DFT results

Crystal  Space group  Functional  Remark  Calculated binding energy of the exciton that the optical gap counts [eV]
GeSe2  I-42d  the Wannier-Mott model (on r2SCAN's masses and permittivity)  by the Wannier-Mott model  0.07
ilmenite SnZnO3  -  the Wannier-Mott model (on r2SCAN's masses and permittivity)  by the Wannier-Mott model  0.17
NaSbSeS  Cc  the Wannier-Mott model (on r2SCAN's masses and permittivity)  by the Wannier-Mott model  0.07
ordered Sn0.5Ge0.5S  Pmn2_1  the Wannier-Mott model (on r2SCAN's masses and permittivity)  by the Wannier-Mott model  0.02
B3 BeSe  -  the Wannier-Mott model (on r2SCAN's masses and permittivity)  by the Wannier-Mott model  0.07
GaLaN2  Pbca  the Wannier-Mott model (on r2SCAN's masses and permittivity)  by the Wannier-Mott model  0.15